DFT results

Formula  Case  Method  Remark  Result
gas-phase reaction In(OiPr) → InH + Me2CO  -  r2SCAN-D4//ωB97M-V  not checked against measurements; the saddle lies below the separated products  activation enthalpy at 298 K (one step) 103.8 kJ/mol
gas-phase reaction Hf(OMe)3(OtBu) → Hf(OH)(OMe)3 + Me2C=CH2  -  r2SCAN-D4//PBE0-D3(BJ)  not checked against measurements  activation enthalpy at 298 K (one step) 229.3 kJ/mol
gas-phase reaction IrF5 + SiH4 → IrHF4 + SiH3F  -  CCSD(T)//PBE0-D3(BJ)  not checked against measurements; the reactants first form a complex; oxidative addition wasn't searched  activation enthalpy at 298 K (one step, from separated reactants) -104.7 kJ/mol
gas-phase reaction Si(CH3)3(OCH3) + Si(OH)(OSiH3)3 → Si(OH)(CH3)3 + Si(OCH3)(OSiH3)3  second reactant: a molecular model of a lone silanol; surface modeled: silica  ωB97M-V//ωB97X-D3(BJ)  not checked against measurements; part of the path wasn't followed, so the barrier may be higher  activation enthalpy at 298 K (from separated reactants, singlet path) 62.6 kJ/mol
the gas-phase reaction SiCl(CH3)3 + HOSiH2OSiH2OH → Si(CH3)3(OSiH2OSiH2OH) + HCl  second reactant: a molecular model of a pair of neighbouring silanols; surface modeled: silica  r2SCAN-D4//ωB97X-D3(BJ)  not checked against measurements; a proton relay through the neighboring OH wasn't searched, and can be far lower  activation enthalpy at 298 K (from separated reactants, singlet path) 80.8 kJ/mol
gas-phase reaction Sb(OEt)3 + NH3 → Sb(NH2)(OEt)2 + EtOH  -  r2SCAN-D4//PBE0-D3(BJ)  not checked against measurements; the barrier from the reactants' complex may be much higher  activation enthalpy at 298 K (one step, from separated reactants) 60.0 kJ/mol
gas-phase reaction Ru(C2H5)Cp(CO)2 + Si(OH)(CH3)(OSiH3)2 → Ru(OSi(CH3)(OSiH3)2)Cp(CO)2 + C2H6  second reactant: a molecular model of a silanol beside a methyl; surface modeled: a low-k organosilicate  PW6B95-D3(BJ)//ωB97X-D3(BJ)  not checked against measurements  activation enthalpy at 298 K (from separated reactants, singlet path) 222.0 kJ/mol
SiH2Cl2 + HI → SiH2ClI + HCl (gas-phase protonolysis)  -  r2SCAN-D4//ωB97X-D3(BJ)  the same calculation in ωB97M-V missed its lab check on activation energies  activation enthalpy at 298 K (from separated reactants, singlet path) 137.3 kJ/mol
gas-phase reaction Ru(iPr-amd)2(CO)2 + NH3 → Ru(NH2)(iPr-amd)(CO)2 + HiPr-amd  iPr-amd: N,N'-diisopropylacetamidinato  PBE0-D3(BJ)  not checked against measurements; the saddle lies below the separated products; the barrier from the reactants' complex may be much higher  activation enthalpy at 298 K (one step, from separated reactants) 13.8 kJ/mol; activation entropy at 298 K and 1 bar (one step, from separated reactants) -171 J/(mol K)
bimolecular gas-phase addition step NH3 + WOF4 → W(NH2)(OH)F4  -  PW6B95-D3(BJ)//ωB97X-D3(BJ) (ωB97X-V for some structures)  not checked against measurements  activation enthalpy at 298 K (from separated reactants, singlet path) 108.1 kJ/mol
the gas-phase reaction AlH2F → AlH + HF  -  ωB97M(2)//PBE0-D3(BJ)  not checked against measurements  activation enthalpy at 298 K (one step) 334.9 kJ/mol
the gas-phase reaction TaMe5 + H2O → TaMe4(OH) + CH4  -  r2SCAN-D4//PBE0-D3(BJ)  not checked against measurements; the barrier from the reactants' complex may be much higher  activation enthalpy at 298 K (one step, from separated reactants) -2.6 kJ/mol
gas-phase reaction Si3H8 + H2O → SiH2(SiH3)(OH) + SiH4  -  PBE0-D3(BJ)  not checked against measurements; the barrier from the reactants' complex may be much higher  activation enthalpy at 298 K (one step, from separated reactants) 151.2 kJ/mol; activation entropy at 298 K and 1 bar (one step, from separated reactants) -144 J/(mol K)
homogeneous gas reaction TiBr4 + H → TiBr3 + HBr (abstraction by H)  -  PBE0-D3(BJ)//ωB97X-D3(BJ)  the same calculation in ωB97M-V missed its lab check on activation energies  activation enthalpy at 298 K (from separated reactants, doublet path) 9.1 kJ/mol
gas-phase reaction Ga(acac)3 + HF → GaF(acac)2 + Hacac  acac: acetylacetonato  r2SCAN-D4//PBE0-D3(BJ)  not checked against measurements; the barrier from the reactants' complex may be much higher  activation enthalpy at 298 K (one step, from separated reactants) 54.1 kJ/mol
gas-phase reaction SiH3(NHtBu) → SiH2 + tBuNH2  -  ωB97M(2)//PBE0-D3(BJ)  not checked against measurements  activation enthalpy at 298 K (one step) 289.4 kJ/mol
gas-phase reaction Al(CH3CH(CH2)CH3)2F → Al(CH3CH(CH2)CH3)(CH3)F + CH3CHCH2  -  r2SCAN-D4//PBE0-D3(BJ)  the same calculation in ωB97M-V missed its lab check on main-group barriers  activation enthalpy at 298 K (one step) 125.8 kJ/mol
gas-phase ligand-exchange reaction In(CH3)3 + Si2H6 → InH(CH3)2 + CH3SiH2SiH3  -  r2SCAN-D4//ωB97X-D3(BJ)  not checked against measurements  activation enthalpy at 298 K (from separated reactants, singlet path) 105.8 kJ/mol
gas-phase reaction WCl6 + SiH4 → WHCl5 + SiH3Cl  -  CCSD(T)//ωB97M-V  not checked against measurements  activation enthalpy at 298 K (one step, from separated reactants) 89.3 kJ/mol
gas-phase reaction ReO3(OiPr) → ReO3H + Me2CO  -  ωB97M(2)//PBE0-D3(BJ)  not checked against measurements  activation enthalpy at 298 K (one step) 204.6 kJ/mol
gas-phase reaction Se(OMe)2 → SeH(OMe) + HCHO  -  PBE0-D3(BJ)  not checked against measurements  activation enthalpy at 298 K (one step) 178.7 kJ/mol; activation entropy at 298 K and 1 bar (one step) -7 J/(mol K)
gas-phase reaction GaMe2(NHMe) → GaHMe2 + HN=CH2  -  ωB97M-V//PBE0-D3(BJ)  not checked against measurements  activation enthalpy at 298 K (one step) 163.7 kJ/mol; Gibbs energy of activation at 298 K and 1 bar (one step) 168 kJ/mol; Gibbs energy of activation at 500 K and 1 bar (one step) 170 kJ/mol; Gibbs energy of activation at 700 K and 1 bar (one step) 172 kJ/mol
gas-phase conversion of WF6 to W(SiCl3)F5 via silylation by Si2Cl6 with release of SiCl3F  -  PBE0-D3(BJ)//ωB97X-D3(BJ)  not checked against measurements  activation enthalpy at 298 K (from separated reactants, singlet path) 247.4 kJ/mol
SiHCl3 + H2O2 → SiCl3OOH + H2 (gas-phase protonolysis)  -  CCSD(T)//ωB97X-D3(BJ)  the same calculation in ωB97M-V missed its lab check on activation energies  activation enthalpy at 298 K (from separated reactants, singlet path) 145.2 kJ/mol
gas-phase reaction WEt6 + NH3 → WEt5(NH2) + C2H6  -  PBE0-D3(BJ)  not checked against measurements; the barrier from the reactants' complex may be much higher  activation enthalpy at 298 K (one step, from separated reactants) 63.6 kJ/mol; activation entropy at 298 K and 1 bar (one step, from separated reactants) -155 J/(mol K)
gas-phase reaction Mo(CH2CHCH2)4 → Mo(CH2CHCH2)2 + CH2CHCH2CH2CHCH2  -  optB88-vdW//PBE0-D3(BJ)  the same calculation in ωB97M-V missed its lab check on main-group barriers; the saddle lies below the separated products; the products need a change of spin  activation enthalpy at 298 K (one step) 125.5 kJ/mol
gas-phase reaction TiCp(OtBu)3 → TiCp(OH)(OtBu)2 + Me2C=CH2  -  PBE0-D3(BJ)  not checked against measurements  activation enthalpy at 298 K (one step) 225.7 kJ/mol; activation entropy at 298 K and 1 bar (one step) 8 J/(mol K)
gas-phase reaction Ge(NEtMe)4 + H2O → Ge(NEtMe)3(OH) + HNEtMe  -  ωB97M(2)//PBE0-D3(BJ)  not checked against measurements; the barrier from the reactants' complex may be much higher  activation enthalpy at 298 K (one step, from separated reactants) 71.3 kJ/mol
gas-phase reaction B(OiPr)3 + NH3 → B(NH2)(OiPr)2 + iPrOH  -  r2SCAN-D4//PBE0-D3(BJ)  not checked against measurements; the barrier from the reactants' complex may be much higher  activation enthalpy at 298 K (one step, from separated reactants) 98.4 kJ/mol
gas-phase reaction Ni(CH2CHCH2)2 → Ni + CH2CHCH2CH2CHCH2  -  rev-vdW-DF2//PBE0-D3(BJ)  the same calculation in ωB97M-V missed its lab check on main-group barriers; the saddle lies below the separated products; the products need a change of spin  activation enthalpy at 298 K (one step) 117.0 kJ/mol
gas-phase reaction Se(OiPr)2 → SeH(OiPr) + Me2CO  -  PBE0-D3(BJ)  not checked against measurements  activation enthalpy at 298 K (one step) 209.9 kJ/mol; activation entropy at 298 K and 1 bar (one step) 1 J/(mol K)
gas-phase reaction GaH2(vinyl) → GaH + C2H4  -  ωB97M-V//PBE0-D3(BJ)  not checked against measurements  activation enthalpy at 298 K (one step) 260.0 kJ/mol; Gibbs energy of activation at 298 K and 1 bar (one step) 258 kJ/mol; Gibbs energy of activation at 500 K and 1 bar (one step) 257 kJ/mol; Gibbs energy of activation at 700 K and 1 bar (one step) 257 kJ/mol